Simulation summary

Calculations on C26H6F4N4S4 (P-1) with r²SCAN+rVV10 shifted to the HSE06 gap yield a refractive index (589 nm, 44° from c) of 0.50, an index of refraction at 24° to the a-axis for a wavelength of 589 nm of 1.00 and a refractive index for 589 nm light polarised at an angle of 33° to the b-axis of 2.24.

Calculations on LaPmBr5 (P2_1/m, #11) with r²SCAN+rVV10 shifted to the HSE06 gap yield an index of refraction at 33° to the a-axis for a wavelength of 589 nm of 2.05, a refractive index (589 nm, 31° from c) of 2.32 and an index of refraction for b-polarized light (589 nm) of 2.33.

With r²SCAN+rVV10 shifted to the HSE06 gap, we obtain for C11H17NO9Zn (P1) an index of refraction at 30° to the a-axis for a wavelength of 589 nm of 1.52, a n(589 nm) nearly ⊥ ab of 1.75 and a refractive index for 589 nm light polarised at an angle of 48° to the b-axis of 1.78.

Calculations on RbRaUO4 (I4mm, #107) with r²SCAN+U shifted to the HSE06 gap yield an ordinary refractive index at 589 nm of 1.91 and an index of refraction for c-polarized light (589 nm) of 1.98.

Calculations on Sc2PoS2 (Immm, #71) with r²SCAN shifted to the HSE06 gap with spin–orbit coupling yield a n (E ∥ a, λ = 589 nm) of 3.92, an index of refraction for b-polarized light (589 nm) of 3.18 and an index of refraction for c-polarized light (589 nm) of 3.62.

Calculations on Cs2SrCaBi2 (P-4m2, #115) with r²SCAN shifted to the HSE06 gap with spin–orbit coupling yield an ordinary refractive index at 589 nm of 3.37 and an index of refraction for c-polarized light (589 nm) of 3.33.

Calculations on C18H24CdN10O6 (P-1, #2) with r²SCAN+rVV10 shifted to the HSE06 gap yield a refractive index for 589 nm light polarised at an angle of 36° to the b-axis of 1.63, a refractive index (589 nm, 22° from c) of 1.71 and an index of refraction at 21° to the a-axis for a wavelength of 589 nm of 1.83.

With r²SCAN+U+rVV10 shifted to the HSE06 gap, we obtain for VI2·2H2O (P-1, #2) a refractive index for 589 nm light polarised at an angle of 22° to the b-axis of 1.80, a refractive index (589 nm, 35° from c) of 1.94 and an index of refraction at 46° to the a-axis for a wavelength of 589 nm of 1.96.